[ωB97X-D3(BJ)] gas-phase protolysis ScCp2Cl + HCl → ScCpCl2 + CpH: length of the reacting Sc–C bond in the first reactant = 2.44 Å, Mayer bond order of the reacting Sc-C bond in the first reactant = 1.82, Hirshfeld stockholder charge of the first reactant's scandium atom = 0.44 e, bond distance d(H–Cl) (reactant 2, reacting bond) = 1.28 Å, Mayer bond index for the H-Cl bond that reacts in the second reactant = 0.99